DFT results

wurtzite BeO, Nb incorporated on the Be sublattice (Nb_Be); DD-RSH-CAM; shortest Nb–O separation, defect charge 0: 2.03 Å; Nb off-site displacement, q = 0: 0.25 Å; shortest Nb–O separation, defect charge -1: 2.03 Å; Nb off-site displacement, q = -1: 0.45 Å; shortest Nb–O separation, defect charge -2: 2.01 Å; Nb off-site displacement, q = -2: 0.62 Å